First-principles data

formula; space group; system; functional; remark; E_vac − E_VBM [eV]
orthorhombic WMoSe₄ (tungsten molybdenum selenide); Pmmn; 2D sheet, 2 layers thick; HSE06@PBE; -; 5.3
orthorhombic Sb₄Se₃S₃; Pmn2₁; 2D sheet, 2 layers thick; PBE+D3(BJ); -; 5.2
trigonal In₂SeS; P3̄m1; 2D sheet, 2 layers thick; PBEsol+D3(BJ); -; 5.8
SnPbGe2; P3m1; (11-20) surface, 8.9 Å film; GGA-PBE; -; 4.4
orthorhombic Si₂CGe(100); Pmn2₁; thickness t = 8.5 Å; GGA-PBEsol; -; 4.8
rock-salt yttrium(III) nitride(001); Fm3̄m; thickness t = 7.3 Å; GGA-PBEsol; -; 3.2
Al₂InGaSe₄ (aluminum indium gallium selenide); -; 2D sheet; HSE06@PBE; doubtful; 6.3
NaGe2N3; Cmc21; (110) surface, 10.1 Å film; GGA-PBE; -; 4.7
Al₂TeSe; -; 2D sheet; LDA; doubtful; 5.4
rhombohedral scandium trichloride; R3̄; 2D sheet, 3 layers thick; LDA; -; 8.3
Mg2SSe; R-3m; (11-20) surface, 9.4 Å film; GGA-PBE; -; 4.9
orthorhombic Sb₂S₂BrI; Pmn2₁; 2D sheet, 1 ML; PBE+D3(BJ); -; 5.6
zinc-blende aluminum monophosphide(110); F4̄3m; thickness t = 5.8 Å; HSE; -; 6.1
hexagonal AlInO₃ (aluminum indium oxide); P6₃/mmc; (101̄0) surface, thickness t = 11.3 Å; PBE0@PBE; -; 7.2
tetradymite-type Sb₂SeTe₂; -; 2D sheet, 2 layers thick; PBE+D3(BJ); -; 4.7
monoclinic In₅GaSe₆ (indium gallium selenide); Cm; 2D sheet, 1 ML; HSE06@PBE; doubtful; 6.3